Calculated properties

SevenNet-l3i5 (machine-learned potential) gives As1 Ba1 Li1 (space group P-6m2, #187) ((0001) biaxial strain, ε = +1.2%) a strain energy per atom of 1.881 meV/atom and a direction-averaged in-plane stress σip (positive for tension) of 0.885 GPa.
GGA-PBEsol gives a nanosheet of ordered Hf₀.₅Zr₀.₅Se₂ (biaxially strained in plane by +1.6%) a strain energy per atom of 5.112 meV/atom and an average in-plane stress σ2D (+ tensile, − compressive) of 1.253 N/m.
MEAM (force field) predicts that 33R-SiC (space group R3m, #160) (under uniaxial strain of +1.5% in the [11-20] direction) has a strain energy per atom of 2.558 meV/atom and an axial stress under uniaxial loading (tensile positive) of 5.266 GPa.
SevenNet-l3i5 (machine-learned potential) predicts that TiSn3S8 (space group R-3m) (+2% uniaxial strain along [1-100], other dimensions held) has a strain energy per atom of 1.904 meV/atom and an axial stress under uniaxial loading (tensile positive) of 1.259 GPa.